DFT results

* Ni3(P2O7)2 (P-1): r2SCAN+U+rVV10 volume 11.1 Å^3/atom
* LaRhGa4Ge2 (P4/mmm): r2SCAN optical absorption per unit volume of a small spherical particle in water between 400 and 700 nm 13 μm²/μm³, optical absorption per unit volume of a small spherical particle in water between 700 and 1350 nm 4.2 μm²/μm³
* Sc3Pd3Ge2Si (P-62m): r2SCAN ωp 3.76 eV, r.m.s. Fermi speed 3.91 ×10⁵ m/s, electrical resistivity times electron MFP 14.7 ×10⁻¹⁶ Ω m², minimum plasma frequency 3.05 eV, maximum plasma energy ħω_p 4.88 eV, ρ × λ (best axis) 9.98 ×10⁻¹⁶ Ω m²
* CaBi2O(BO3)2 (Pnma): r2SCAN+rVV10 O 2p PDOS per atom integrated over occupied states 5.0, O 2p-band center vs. VBM (occupied states) -2.67 eV
* Sb2AsTe (R-3m): r2SCAN+rVV10 ωp 9.44 eV, r.m.s. Fermi speed 12.4 ×10⁵ m/s, electrical resistivity times electron MFP 7.22 ×10⁻¹⁶ Ω m², minimum plasma frequency 9.43 eV, maximum plasma energy ħω_p 9.45 eV, ρ × λ (best axis) 7.19 ×10⁻¹⁶ Ω m²
* Ba2MgS2Cl2 (I4/mmm): r2SCAN+rVV10 shifted to the HSE06 gap refractive index perpendicular to the c axis at 589 nm 2.03, refractive index along the c axis at 589 nm 2.04
* Ta4Cr3 (P6/mmm): r2SCAN absorptive part ε2 of the interband dielectric function averaged from 800 to 2500 nm 48
* Hf2Ag (I4/mmm): r2SCAN mean Bader charge on silver atoms -1.18 e
* ScMgNiCu (F-43m): r2SCAN average QTAIM atomic volume of Sc 11.0 Å^3, average QTAIM atomic volume of Mg 5.7 Å^3, average QTAIM atomic volume of Ni 22.8 Å^3, average QTAIM atomic volume of Cu 21.8 Å^3
* Mg2NbNi9 (P4/mmm): r2SCAN volume 11.8 Å^3/atom
* Y6Sb2Te3Se (C2/m): r2SCAN+rVV10 volume 28.3 Å^3/atom
* CoGaAlO4 (P4122): r2SCAN+U effective mass of electrons 0.37 m_e